First-principles data

crystal; symmetry; system; functional; calculated smallest valence-to-conduction band gap at the same k-point [eV]
LiSrH₃; Pm-3m, cubic; on the lattice of LiBaH3; HSE06@PBE; 4.054